Simulation summary

Formula, Space group, Method, V/N [Å³/atom]
PZT 50/50, P4/mmm, PBEsol, 13.1
Lu₃ScAu₄Sn₄, P4̄3m, PBE, 24.2
In₂ScGaAl₄O₁₂, P1, PBEsol, 11.2
In₃Ga₃P₅As, P1, PET-OMAD-S (machine-learned potential), 23.1